First-principles data

hybrid DFT (HSE06) gives a vacancy of Zn next to interstitial H in wurtzite ZnO (space group P63mc) (charge +1, spin 1, about Cs symmetry, nucleus: Zn with 4 O at 1.94 to 2.01 Å, 2.01 Å from the atom with the most spin, mean of 2 alike, the lower in isotropic coupling's size of 2 such) (remark: the isotropic part lacks core polarization) an a<sub>iso</sub>(⁶⁷Zn) of -9.49 MHz and an axial hyperfine parameter b(⁶⁷Zn) (where A∥ = a + 2b) of -0.92 MHz. DD-PBE0 on HSE06 geometries gives Al on Ga's site next to interstitial F in InGaZnO4 (space group P2/m) (Ga and Zn ordered in rows, charge 0, spin 1/2, about C1 symmetry, nucleus: Zn with 5 O at 1.96 to 2.20 Å, 2.2 Å from the atom with the most spin) (remark: the isotropic part lacks core polarization) an a<sub>iso</sub>(⁶⁷Zn) of -20.5 MHz and an axial hyperfine parameter b(⁶⁷Zn) (where A∥ = a + 2b) of 1.14 MHz.